* PaNp2O6 in Immm, orthorhombic: DFT (r2SCAN) NN Pa–O separation 2.28 Å, NN Np–O separation 2.38 Å